We ran r2SCAN+rVV10 on a free-standing (011) film of 8 cation layers cut from polar orthorhombic (Pca21) ZrO2 (polar axis c, bare) (remark: not checked against measurements; it may have no barrier to the lower form; only metastable) and found that its average metal–oxygen bond distance for O bonded to 2 cations at the positively poled surface is 2.01 Å, its mean Bader partial charge on oxygen atoms bridging 2 cations at the face toward which the polarization points is -1.28 e, its average metal–oxygen bond distance for O bonded to 3 cations at the positively poled surface is 2.15 Å and its mean Bader partial charge on oxygen atoms bridging 3 cations at the face toward which the polarization points is -1.33 e.